DFT results

oxygen interstitial close to the amorphous Al2O3/amorphous InGaZn4O7 interface, amorphous InGaZn4O7 layer, 2.5 Å away from interface 2, bonded to 3 indium atom(s) when the charge is 0 and 3 when it is -2; HISS (remark: one site in one model; includes a wider rearrangement of the stack; the defect moves or rebonds away from this site; not converged with the cell's size; the same calculation in HSE06 missed its lab check); (0/-2) charge transition level above the VBM of amorphous InGaZn4O7: 2.40 eV
V_O with added H near the a-HfO2/a-InGaZn4O7 interface, depth in a-InGaZn4O7 = 0.9 Å, relative to interface 2; HSE06 (remark: one site in one model; one charge is only metastable; the glass itself may hold the carrier; the passivant doesn't stay bonded at the defect; a nearby site is lower; a lower state of another sort isn't counted; includes a wider rearrangement of the stack; this method missed its lab check); (+2/+1) charge transition level above the VBM of amorphous InGaZn4O7: 2.72 eV